Al3CdN (Pm-3m, cubic), on the lattice of CdSc3N
functional: PBEsol+SOC
electronic DOS in a window of about ±0.2 eV centered on the Fermi energy: 0.544 states/eV per atom

germanium ditelluride (P-3m1, trigonal)
functional: TPSS
electronic DOS in a window of about ±0.2 eV centered on the Fermi energy: 0.594 states/eV per atom
average electron speed at the Fermi level: 10.37 10⁵ m/s

CaSb2V (R3m, rhombohedral)
functional: r²SCAN+SOC
electronic DOS in a window of about ±0.2 eV centered on the Fermi energy: 0.733 states/eV per atom
largest atomic spin magnetic moment: 2.096 μB
largest orbital moment magnitude on any atom: 0.040 μB

rhombohedral lanthanum orthoferrite (R-3c, rhombohedral), -3% uniaxial strain along [0001], other dimensions held
functional: r2SCAN meta-GGA
electronic DOS in a window of about ±0.2 eV centered on the Fermi energy: 0.265 states/eV per atom
spin polarization near EF: -19.88 %
largest atomic spin magnetic moment: 3.895 μB
σ (uniaxial, tension positive): -7.640 GPa
measured: unstrained LaFeO3 (Pnma): ordered moment = 4.6 μB (for Fe)